Simulation summary

r2SCAN predicts that Pd impurity at the (112̄1) symmetric tilt boundary with [11̄00] tilt axis in hexagonal close-packed Ru (one impurity atom per 0.84 nm²) (remark: not checked against measurements; the host has moments that may be an artifact) has a free-surface segregation energy, ΔE_seg^FS, relative to substitutional solute in bulk Ru, for the lowest-energy site on either fracture surface (negative = segregation favored) of -1.39 eV.